Calculated properties

MVS predicts that Pb₂CdBeSe₄ [P3m1] has a hole mass (harmonic mean over directions) of 0.923 m_e.